Calculated properties

## C3TaTiV (space group C2)
PBEsol+DMFT results
largest local d moment surviving at long times in the paramagnet: 0.174 μB
highest instantaneous on-site magnetic moment of the d electrons: 1.753 μB
effective mass enhancement: 1.154

## Ag2Ni3Y (space group P6/mmm)
PBEsol+DMFT results
largest local d moment surviving at long times in the paramagnet: 0.173 μB
highest instantaneous on-site magnetic moment of the d electrons: 1.002 μB
effective mass enhancement: 1.739

## S3Se3Sn2Ti (space group R3)
PBEsol+DMFT results
largest local d moment surviving at long times in the paramagnet: 0.001 μB
highest instantaneous on-site magnetic moment of the d electrons: 1.426 μB

## Ag3Al2La2Ni (space group P3m1)
PBEsol+DMFT results
largest local d moment surviving at long times in the paramagnet: 0.081 μB
highest instantaneous on-site magnetic moment of the d electrons: 0.993 μB
effective mass enhancement: 1.066

## A15 Mo3Pt (space group Pm-3n)
PBEsol+DMFT results
largest local d moment surviving at long times in the paramagnet: 0.103 μB
highest instantaneous on-site magnetic moment of the d electrons: 1.779 μB
effective mass enhancement: 1.123

## GeMoSi3V (space group Cm)
PBEsol+DMFT results
largest local d moment surviving at long times in the paramagnet: 0.221 μB
highest instantaneous on-site magnetic moment of the d electrons: 1.838 μB
effective mass enhancement: 1.189

## body-centered cubic molybdenum
PBEsol+DMFT results
largest local d moment surviving at long times in the paramagnet: 0.067 μB
highest instantaneous on-site magnetic moment of the d electrons: 1.750 μB
effective mass enhancement: 1.101

## BiLiRhY (space group F-43m)
PBEsol+DMFT results
largest local d moment surviving at long times in the paramagnet: 0.031 μB
highest instantaneous on-site magnetic moment of the d electrons: 1.124 μB

## AsMoP2Ta2 (space group Amm2)
PBEsol+DMFT results
largest local d moment surviving at long times in the paramagnet: 0.110 μB
highest instantaneous on-site magnetic moment of the d electrons: 1.748 μB
effective mass enhancement: 1.059

## HfV2S3Se3 (space group P3m1)
PBEsol+DMFT results
largest local d moment surviving at long times in the paramagnet: 0.862 μB
highest instantaneous on-site magnetic moment of the d electrons: 1.947 μB
effective mass enhancement: 1.783

## molybdenum digermanide (space group P6222)
PBEsol+DMFT results
largest local d moment surviving at long times in the paramagnet: 0.069 μB
highest instantaneous on-site magnetic moment of the d electrons: 1.727 μB
effective mass enhancement: 1.075

## Co6Ge3Ti2Zr (space group Immm)
PBEsol+DMFT results
largest local d moment surviving at long times in the paramagnet: 0.521 μB
highest instantaneous on-site magnetic moment of the d electrons: 1.571 μB
effective mass enhancement: 1.931

## IrNi7 (space group Fm-3m)
PBEsol+DMFT results
largest local d moment surviving at long times in the paramagnet: 0.472 μB
highest instantaneous on-site magnetic moment of the d electrons: 1.052 μB
effective mass enhancement: 2.007

## Mo3Nb2Ta (space group P4/mmm)
PBEsol+DMFT results
largest local d moment surviving at long times in the paramagnet: 0.021 μB
highest instantaneous on-site magnetic moment of the d electrons: 1.756 μB
effective mass enhancement: 1.084

## Pt3V2Zn (space group P4/mmm), -0.75% uniaxial strain along [001]
PBEsol+DMFT results
largest local d moment surviving at long times in the paramagnet: 0.401 μB
highest instantaneous on-site magnetic moment of the d electrons: 1.957 μB
effective mass enhancement: 1.374

## Ta3Nb3CN2 (space group P3m1)
PBEsol+DMFT results
largest local d moment surviving at long times in the paramagnet: 0.046 μB
highest instantaneous on-site magnetic moment of the d electrons: 1.688 μB
effective mass enhancement: 1.050

## Rh2TiZn (space group Fm-3m)
PBEsol+DMFT results
largest local d moment surviving at long times in the paramagnet: 0.030 μB
highest instantaneous on-site magnetic moment of the d electrons: 1.546 μB
effective mass enhancement: 1.116

## Ba2S2Te2Ti (space group I4/mmm)
PBEsol+DMFT results
largest local d moment surviving at long times in the paramagnet: 0.073 μB
highest instantaneous on-site magnetic moment of the d electrons: 1.482 μB
effective mass enhancement: 1.053

## HfCo2B2 (space group I4/mmm)
PBEsol+DMFT results
largest local d moment surviving at long times in the paramagnet: 0.054 μB
highest instantaneous on-site magnetic moment of the d electrons: 1.423 μB
effective mass enhancement: 1.179

## Mo3SeTe5 (space group R3)
PBEsol+DMFT results
largest local d moment surviving at long times in the paramagnet: 0.071 μB
highest instantaneous on-site magnetic moment of the d electrons: 1.812 μB

## AgCa2Rh2 (space group C2/m)
PBEsol+DMFT results
largest local d moment surviving at long times in the paramagnet: 0.165 μB
highest instantaneous on-site magnetic moment of the d electrons: 1.072 μB
effective mass enhancement: 1.266

## BaNi2O7Ti2 (space group I4/mmm)
PBEsol+DMFT results
remark: not the ground state
largest local d moment surviving at long times in the paramagnet: 1.856 μB
highest instantaneous on-site magnetic moment of the d electrons: 1.898 μB

## La2Mn2O3Te2 (space group I4/mmm), on the lattice of La2Mn2O3Se2
PBEsol+DMFT results
largest local d moment surviving at long times in the paramagnet: 4.722 μB
highest instantaneous on-site magnetic moment of the d electrons: 4.752 μB

## B2CaCo2O (space group I4/mmm)
PBEsol+DMFT results
largest local d moment surviving at long times in the paramagnet: 0.050 μB
highest instantaneous on-site magnetic moment of the d electrons: 1.384 μB
effective mass enhancement: 1.240